First-principles data

Task: estimate the rev-vdW-DF2//r2SCAN+rVV10 result for the reaction O-H* + TaF5 → O-TaF4* + HF (first ligand exchange) on hydroxylated α-Al2O3(0001), with 15.3 bridging OH per nm² (1.37 nm² cell) (remark: not checked against measurements).
Answer: reaction energy (from the separated reactants to the separated products) -1.35 eV, reaction energy (from the separated reactants to the adsorbed products, before desorption) -2.05 eV and desorption energy of the gaseous product 0.70 eV

Q: What does rev-vdW-DF2 give for the reaction CC(O)CHCO* → OCCHCO* + C* on Rh(100) (remark: not checked against measurements)?
A: The reaction energy (each species adsorbed separately) is -0.56 eV.

Q: What does rev-vdW-DF2 on r2SCAN+rVV10 geometries give for the reaction Hf-O + NH3 → Hf-NH2 + H-O of one molecule with one Hf-O bond in a-Hf2Si2O5N2 (at one 1.89 Å bond picked as typical, with the attacked Hf bonded to 3 O and 2 N, and the leaving O to 1 Si and 1 Hf at an angle of 157° to the bond) (remark: the same calculation in r2SCAN+rVV10 missed its lab check on reaction energies; a learned potential made the glass; the search is unsure in glasses with a metal; the attacked bond doesn't fully break)?
A: The reaction energy (from the free gas and the empty glass, negative if favourable) is 1.22 eV.

Q: What does RPBE//rev-vdW-DF2 give for H loss from adsorbed Mo(NH2)(PF3)2 to give Mo(NH)(PF3)2* and H* on β-Mo2N(001) with Mo/N termination (remark: this method puts whole depositions too far uphill)?
A: The reaction energy (each species adsorbed separately) is -0.06 eV.

Task: estimate the optB88-vdW//rev-vdW-DF2 result for the reaction CH3NH2* → CH3* + NH2* on Al-terminated Ni2Al3(10-11) (remark: not checked against measurements).
Answer: reaction energy (each species adsorbed separately) -1.63 eV

Task: estimate the optB88-vdW//rev-vdW-DF2 result for the reaction MoOI3* → MoI3* + O* on Si-terminated Mo5Si3(110) (remark: this method puts whole depositions too far uphill).
Answer: reaction energy (each species adsorbed separately) -1.33 eV

Q: What does r2SCAN+rVV10 give for the reaction Ta-O + CH3OH → Ta-OCH3 + H-O of one molecule with one Ta-O bond in a-Ta2O5 (one site chosen for a low-lying TS, d(Ta–O) = 1.9 Å, ∠Ta–O–Ta = 130°, 6 O on the attacked Ta, 2 Ta on the leaving O) (remark: this method missed its lab check on reaction energies; a learned potential made the glass; other bonds change too; the search is unsure in glasses with a metal; the attacked bond doesn't fully break)?
A: The reaction energy (from the free gas and the empty glass, negative if favourable) is -0.65 eV.

Q: What does ωB97M-V//r2SCAN+rVV10 give for the reaction O-Co(C5H5)* + N2H4 → O-Co(NHNH2)* + CpH (co-reactant's ligand exchange; following O-H* + CoCp2 → O-Co(C5H5)* + CpH; the grafted Co is bonded to one O and one OH of the surface) on α-cristobalite SiO2(101) with 4.9 single silanols per nm² (1.63 nm² cell) (remark: not checked against measurements; its electronic state is in doubt; other bonds change too; the reference surface isn't in its lowest form)?
A: The reaction energy (from the separated reactants to the separated products) is 0.07 eV and the desorption energy of the gaseous product is -0.16 eV.

Q: What does r2SCAN+rVV10//rev-vdW-DF2 give for the reaction AlCpI* → AlI* + (Cp)* on Al/Cu-terminated η2-CuAl(001) (axes b < c < a) (remark: this method puts whole depositions too far uphill; an adsorbate has partly split)?
A: The reaction energy (each species adsorbed separately) is -0.13 eV.

Q: What does optB88-vdW//rev-vdW-DF2 give for Al(CH3CH(CH2)CH3)3* decomposition to Al(CH3CH(CH2)CH3)2* and CH3CH(CH2)CH3* on the Al/Ru-terminated (110) surface of RuAl (remark: this method puts whole depositions too far uphill)?
A: The reaction energy (each species adsorbed separately) is -0.22 eV.

Q: What does r2SCAN+rVV10//rev-vdW-DF2 give for the reaction AlH(CH3)2* → AlH(CH3)* + CH3* on Al/Ni-terminated NiAl(110) precovered with 1.2 iPr-dad per nm² (1.64 nm² cell, iPr-dad: 1,4-diisopropyl-1,4-diazabutadiene) (remark: this method puts whole depositions too far uphill)?
A: The reaction energy (each species adsorbed separately) is 0.21 eV.

Q: What does RPBE//rev-vdW-DF2 give for the surface reaction *HCl → *Cl + *H on the Ir(111) surface already carrying 7.8 chlorine atoms per nm² (in-plane cell area 1.03 nm²) (remark: not checked against measurements; the search may have missed a lower arrangement of the layer)?
A: The reaction energy (each species adsorbed separately) is 0.58 eV.

Q: What does r2SCAN+rVV10 give for the etch step *Al + *NH2 + HBr(g) → *Al-Br + NH3(g) (HBr turning NH2 into NH3; once the site has reacted with 1 HBr) on AlN(10-10), with one OH on each top Al and one H on each top N (0.93 nm² cell) (remark: not checked against measurements; other bonds change too; the surface is metastable, as it has a lower form)?
A: The reaction energy (from the separated reactants to the separated products, at the best site found) is 0.27 eV.

Task: estimate the rev-vdW-DF2 result for the surface reaction CH3CCH* → CH3CC* + H* over θ-CuAl2(101) (Al/Cu termination) (remark: not checked against measurements).
Answer: reaction energy (each species adsorbed separately) 0.72 eV

Q: What does HSE06-D3(BJ)//r2SCAN+rVV10 give for the reaction OH* + H2S → SH* + H2O (surface group's replacement) on amorphous InGaZnO4 with a surface OH density of 6.9 nm⁻² (in-plane supercell area of 1.16 nm²) (remark: not checked against measurements; one patch of a glass that a learned potential made; other bonds change too)?
A: The reaction energy (from the separated reactants to the separated products) is -0.24 eV, the reaction energy (from the separated reactants to the adsorbed products, before desorption) is -1.15 eV and the desorption energy of the gaseous product is 0.91 eV.

Task: estimate the optB88-vdW//rev-vdW-DF2 result for Me-amd release from adsorbed SiCl3N(C(CH3)(NCH3))(CH3) to give adsorbed Me-amd and adsorbed SiCl3 on Ni/Si-terminated NiSi(010) (axes b < a < c) (Me-amd: N,N'-dimethylacetamidinate) (remark: not checked against measurements; a lower, chelated state may have been missed).
Answer: reaction energy (each species adsorbed separately) -1.05 eV

Q: What does rev-vdW-DF2 give for the reaction Ti(CH3NCH2)* → Ti* + CH3NCH2* on Si/Ti-terminated C54-TiSi2(131) (axes a < b < c) (remark: this method puts whole depositions too far uphill)?
A: The reaction energy (each species adsorbed separately) is 0.35 eV.

Task: estimate the PBE0-D3(BJ) on r2SCAN+rVV10 geometries result for the reaction B-O + H2 → B-H + H-O of one molecule with one B-O bond in borosilicate glass with four B to 15 Si (modelled as Si30B8O72) (mean over 3 typical bonds) (remark: the same calculation in r2SCAN+rVV10 missed its lab check on reaction energies; the glass is a bond-switching model; at some sites the attacked bond doesn't fully break).
Answer: reaction energy (from the free gas and the empty glass, negative if favourable) 0.89 eV

Task: estimate the r2SCAN+rVV10 result for the ligand transfer F* + AlCl(CH3)2 → CH3* + AlFCl(CH3), which hands CH3 to a top Hf atom (originally bonded to 5 F and 3 O) on surface-fluorinated monoclinic HfO2(-111) (F coverage: 18.3 atoms/nm²) (surface area of 1.31 nm² per cell) (remark: not checked against measurements; other bonds change too; the starting site has a lower form; the surface is metastable, as it has a lower form).
Answer: reaction energy (from the most strongly bound state found to the separated products) 1.97 eV

Q: What does HSE06-D3(BJ)//r2SCAN+rVV10 give for the etch step *AsH2 + *AsH → *As + AsH3(g) (AsH3 forming from AsH2 and a neighbouring AsH; once the site has reacted with 3 HCl) on bare In0.5Ga0.5As(110) slab (simulation cell of 1.46 nm²) (remark: not checked against measurements; other bonds change too; the alloy is an ordered stand-in; the initial surface may have a lower form; the product's form varies between like surfaces)?
A: The reaction energy (to the separated products) is 0.83 eV.

Task: estimate the rev-vdW-DF2 result for Si3H8* dissociation to SiH3SiH2SiH2* + H* on the (112) face of Si-terminated tetragonal MoSi2 carrying 4.0 N(CH3)2 per nm² (in-plane cell area 1.24 nm²) (remark: not checked against measurements).
Answer: reaction energy (each species adsorbed separately) -0.45 eV

Task: estimate the RPBE//r2SCAN+rVV10 result for the etch step (*Ge)2(*GeCl)SiCl + Cl(g) → (*Ge)(*GeCl)SiCl2 + *Ge• (Cl• breaking the Si-Ge back bond, from the Si side) on Si0.5Ge0.5(100)(2×1) with one Cl per dimer atom (Si site, starting bonds (Å): Cl 2.04, Ge 2.38, Ge 2.39, Ge 2.46, cell 1.22 nm²) (remark: not checked against measurements; a structure isn't fully relaxed; its electronic state is in doubt; one random arrangement of the alloy; without the halogen atom's spin-orbit coupling).
Answer: reaction energy (from the separated reactants to the product) -1.13 eV

Q: What does rev-vdW-DF2//r2SCAN+rVV10 give for the reaction W(CO)5* → W(CO)4* + CO* (further dissociation; following W(CO)6 → W(CO)5* + CO*; the grafted W is bonded to four Pt of the surface) on bare Pt(111) (1.07 nm² cell) (remark: not checked against measurements; its electronic state is in doubt)?
A: The reaction energy is 0.10 eV and the reaction energy (to the product, at the best site found) is -0.20 eV.

Task: estimate the r2SCAN+rVV10//rev-vdW-DF2 result for the reaction Ta(CH3O)2(NH3)* → Ta(CH3O)2(NH2)* + H* on N-terminated ε-TaN(10-11) (remark: this method puts whole depositions too far uphill).
Answer: reaction energy (each species adsorbed separately) -1.47 eV